Simulation summary

AuCu5Sn6 in R-3, (11-20) surface, 7.2 Å film
functional: DFT-HSE06
remark: doubtful
density of states N(E) averaged over approximately E_F ± 0.2 eV: 0.533 states/eV per atom

Sr-Ir-In compound SrIr₂In₂ in #129
functional: DFT-HSE06
theoretical energy gap: 0.00 eV

potassium titanium niobium oxide K₂TiNbO₆ in #99, point defect Bi(Ti), 1/4 substitution
functional: DFT-PBEsol
density of states N(E) averaged over approximately E_F ± 0.4 eV: 0.405 states/eV per atom
spin polarization around the Fermi energy: -23.64 %
total spin magnetic moment of the cell: 2.192 Bohr magnetons
maximum local spin moment: 0.275 Bohr magnetons

Pb₆SSeTe₄ in #1, point defect In(Pb) (next to 2 S and 4 Te), 1/18 substitution
functional: r2SCAN+rVV10
substitution energy: 0.52 eV